When Ag at the Σ5 (001) twist grain boundary in fcc Ir (one solute atom per 0.74 nm²) is calculated with r²SCAN (remark: this method missed its lab check), the segregation energy from a substitutional site in bulk Ir (negative if bound) (most stable site) is -0.88 eV.